Q: What does r2SCAN meta-GGA give for the 108 O atoms in amorphous In2O3 (defect-free, quenched sample 5) (remark: not checked against measurements; a learned potential made the glass)?
A: The average initial-state chemical shift in O 1s binding energy for the 30 sites that are 3-fold coordinated by indium, referenced to the mean over all oxygen sites is -0.27 eV and the average initial-state chemical shift in O 1s binding energy for the 76 sites that are 4-fold coordinated by indium, referenced to the mean over all oxygen sites is 0.10 eV.

Task: estimate the r2SCAN meta-GGA result for the 13 O atoms (those within 4 Å of the defect) at an O vacancy (charge +2; the missing O was bonded to 2 In and 2 Zn; nearest metals Zn at 2.4 Å, In at 2.5 Å, Zn at 2.7 Å, In at 2.8 Å and Zn at 2.9 Å) in amorphous indium zinc oxide with an atomic In:Zn ratio of 1:1 (remark: not checked against measurements; a learned potential made the glass; without the cell's charged background, about 0.2 eV higher per unit of positive charge).
Answer: average initial-state O 1s BE shift vs. the same atoms in the defect-free cell 0.20 eV

Q: What does r2SCAN meta-GGA give for the 9 non-hydroxyl O atoms (those within 4 Å of the defect) at interstitial H (charge -1; as a hydroxyl; nearest metals Zn at 2.3 Å, Zn at 2.4 Å, Zn at 2.6 Å, Zn at 2.7 Å and Ga at 3.0 Å) in amorphous gallium zinc oxide with an atomic Ga:Zn ratio of 1:2 (remark: not checked against measurements; a learned potential made the glass; metals trap two of the electrons, and in HSE06 such forms are almost never as stable as charge +1; includes a lasting rearrangement of the glass; without the cell's charged background, about 0.2 eV higher per unit of positive charge)?
A: The average initial-state O 1s BE shift vs. the same atoms in the defect-free cell is 0.11 eV.

Q: What does r2SCAN meta-GGA give for the 18 O atoms (those within 4 Å of the defect) at an O vacancy with one H 3.0 Å away (charge -1; as H on metal; the missing O was bonded to 1 In and 2 Zn; the metals nearest to the vacant site are In at 1.5 Å, Zn at 1.7 Å, Zn at 2.6 Å, Ga at 3.1 Å and Zn at 3.1 Å) in non-crystalline In–Ga–Zn oxide with [In]:[Ga]:[Zn] = 1:1:4 (remark: not checked against measurements; a learned potential made the glass; metals trap two of the electrons, and in HSE06 such forms are almost never as stable as charge +1; without the cell's charged background, about 0.2 eV higher per unit of positive charge)?
A: The average initial-state O 1s BE shift vs. the same atoms in the defect-free cell is -0.10 eV.

Task: estimate the PBEsol on HSE06 geometries result for the model's 2 O atoms bonded to two Al and one Zn in the amorphous Al2O3 in a stack of a-Al2O3 on a-In3GaZn2O8 (remark: atoms' shifts narrowly missed their lab check; one small model of the interface).
Answer: average initial-state O 1s core-level shift relative to the mean binding energy inside the amorphous Al2O3 0.15 eV, minimum initial-state O 1s core-level shift relative to the mean line inside the amorphous Al2O3 -0.12 eV and max. initial-state O 1s BE shift (vs. mean BE inside the a-Al2O3) 0.43 eV

Task: estimate the r2SCAN meta-GGA result for the 18 O atoms (those within 4 Å of the defect) at an O vacancy holding two H (charge 0; as two H on metals; the missing O was bonded to 1 Ga and 3 Zn; nearest metals Ga at 1.6 Å, Zn at 2.1 Å, Zn at 2.2 Å, Zn at 2.7 Å and Zn at 3.4 Å) in non-crystalline In–Ga–Zn oxide with [In]:[Ga]:[Zn] = 1:3:6 (remark: not checked against measurements; a learned potential made the glass).
Answer: average initial-state O 1s BE shift vs. the same atoms in the defect-free cell -0.07 eV

Task: estimate the r2SCAN meta-GGA result for the 12 O atoms (those within 4 Å of the defect) at an O vacancy (charge +2; the missing O was bonded to 4 In; nearest metals In at 2.2 Å, In at 2.4 Å, In at 2.7 Å, In at 2.8 Å and In at 3.5 Å) in non-crystalline In–Ga–Zn oxide with [In]:[Ga]:[Zn] = 10:1:1 (remark: not checked against measurements; a learned potential made the glass; without the cell's charged background, about 0.2 eV higher per unit of positive charge).
Answer: average initial-state O 1s BE shift vs. the same atoms in the defect-free cell 0.28 eV

Task: estimate the PBEsol on HSE06 geometries result for the model's 3 O atoms bonded to one Hf and one Si in the amorphous HfO2 in a stack of HfO2/SiO2/Si0.5Ge0.5(001) (channel strained to Si) (remark: atoms' shifts narrowly missed their lab check; one small model of the interface; the alloy is an ordered stand-in; includes this model's interface dipole).
Answer: average initial-state O 1s BE shift vs. the mean BE inside a-SiO2 on the channel's top face -0.55 eV, minimum O 1s core-electron binding energy (CEBE) shift in the initial-state picture, relative to the mean CEBE inside the amorphous SiO2 atop the channel -1.10 eV and max. initial-state O 1s BE shift vs. the mean line inside a-SiO2 on the channel's top face -0.12 eV

Task: estimate the r2SCAN meta-GGA result for the 9 O atoms (those within 4 Å of the defect) at interstitial H (charge -1; as H on metal; nearest metals Zn at 1.6 Å, Zn at 1.7 Å, In at 3.0 Å, Zn at 3.0 Å and In at 3.1 Å) in amorphous indium zinc oxide with an atomic In:Zn ratio of 1:3 (remark: not checked against measurements; a learned potential made the glass; the structure isn't a minimum in HSE06; usually not the lowest form at this charge; without the cell's charged background, about 0.2 eV higher per unit of positive charge).
Answer: average initial-state O 1s BE shift vs. the same atoms in the defect-free cell -0.20 eV

Task: estimate the r2SCAN meta-GGA result for the 14 non-hydroxyl O atoms (those within 4 Å of the defect) at interstitial H (charge +1; as a hydroxyl; nearest metals Ga at 2.4 Å, Ga at 2.5 Å, Ga at 2.5 Å, Ga at 2.6 Å and Ga at 3.0 Å) in Ga2O3 in the amorphous state (remark: not checked against measurements; a learned potential made the glass; without the cell's charged background, about 0.2 eV higher per unit of positive charge).
Answer: average initial-state O 1s BE shift vs. the same atoms in the defect-free cell 0.11 eV

Q: What does r2SCAN meta-GGA give for the 11 non-hydroxyl O atoms (those within 4 Å of the defect) at interstitial H (charge -1; as a hydroxyl; nearest metals Zn at 2.4 Å, Zn at 2.7 Å, In at 2.7 Å, In at 2.9 Å and In at 2.9 Å) in non-crystalline In–Ga–Zn oxide with [In]:[Ga]:[Zn] = 3:1:1 (remark: not checked against measurements; a learned potential made the glass; metals trap two of the electrons, and in HSE06 such forms are almost never as stable as charge +1; includes a lasting rearrangement of the glass; without the cell's charged background, about 0.2 eV higher per unit of positive charge)?
A: The average initial-state O 1s BE shift vs. the same atoms in the defect-free cell is -0.03 eV.

Q: What does r2SCAN meta-GGA give for the 21 non-hydroxyl O atoms (those within 4 Å of the defect) at an O vacancy holding two H (charge +2; as one H on metal and a hydroxyl; the missing O was bonded to 4 In; nearest metals In at 2.1 Å, In at 2.3 Å, In at 2.3 Å, In at 2.6 Å and Ga at 3.5 Å) in non-crystalline In–Ga–Zn oxide with [In]:[Ga]:[Zn] = 3:1:2 (remark: not checked against measurements; a learned potential made the glass; without the cell's charged background, about 0.2 eV higher per unit of positive charge)?
A: The average initial-state O 1s BE shift vs. the same atoms in the defect-free cell is 0.14 eV.

Task: estimate the r2SCAN meta-GGA result for the 9 O atoms (those within 4 Å of the defect) at an O vacancy (charge +2; the missing O was bonded to 1 Ga and 2 Zn; nearest metals Ga at 1.8 Å, Zn at 2.1 Å, Zn at 2.5 Å, Zn at 3.2 Å and Zn at 3.6 Å) in amorphous gallium zinc oxide with an atomic Ga:Zn ratio of 1:5 (remark: not checked against measurements; a learned potential made the glass; without the cell's charged background, about 0.2 eV higher per unit of positive charge).
Answer: average initial-state O 1s BE shift vs. the same atoms in the defect-free cell 0.19 eV

Task: estimate the r2SCAN meta-GGA result for the 15 non-hydroxyl O atoms (those within 4 Å of the defect) at two interstitial H from a split H2 (charge 0; as one H on metal and a hydroxyl; the metals nearest to either H are Ga at 1.6 Å, Ga at 2.4 Å, Ga at 2.5 Å, Zn at 2.8 Å and Ga at 3.0 Å) in amorphous gallium zinc oxide with an atomic Ga:Zn ratio of 5:1 (remark: not checked against measurements; a learned potential made the glass).
Answer: average initial-state O 1s BE shift vs. the same atoms in the defect-free cell -0.06 eV

Q: What does r2SCAN meta-GGA give for the 12 O atoms (those within 4 Å of the defect) at an O vacancy holding one H (charge +1; as H on metal; the missing O was bonded to 2 In and 2 Ga; nearest metals Ga at 1.9 Å, In at 2.3 Å, Ga at 2.5 Å, In at 2.8 Å and Ga at 3.6 Å) in non-crystalline In–Ga–Zn oxide with [In]:[Ga]:[Zn] = 2:3:1 (remark: not checked against measurements; a learned potential made the glass; without the cell's charged background, about 0.2 eV higher per unit of positive charge)?
A: The average initial-state O 1s BE shift vs. the same atoms in the defect-free cell is 0.15 eV.

Task: estimate the r2SCAN meta-GGA result for the 13 non-hydroxyl O atoms (those within 4 Å of the defect) at interstitial H (charge +1; as a hydroxyl; nearest metals In at 2.6 Å, In at 2.8 Å, In at 2.8 Å, Ga at 3.3 Å and In at 3.6 Å) in amorphous indium gallium oxide with an atomic In:Ga ratio of 2:1 (remark: not checked against measurements; a learned potential made the glass; without the cell's charged background, about 0.2 eV higher per unit of positive charge).
Answer: average initial-state O 1s BE shift vs. the same atoms in the defect-free cell -0.10 eV